{"formula": "Cl substituting for Cu at the Σ5 (310)[001] symmetric tilt grain boundary in fcc Cu", "case": "one Cl atom per 0.20 nm² of boundary, pulled along its normal at 0 K with the lateral lattice held, 40-site bicrystal 3.6 Å across at its narrowest with boundaries 12 Å apart, strain counted from the clean bicrystal's length, tension positive", "xc": "r²SCAN", "axial stress at an applied strain of 0% [GPa]": -6.2, "axial stress at an applied strain of 3% [GPa]": -0.6, "axial stress at an applied strain of 6% [GPa]": 3.9, "axial stress at an applied strain of 9% [GPa]": 7.5, "axial stress at an applied strain of 12% [GPa]": 8.7}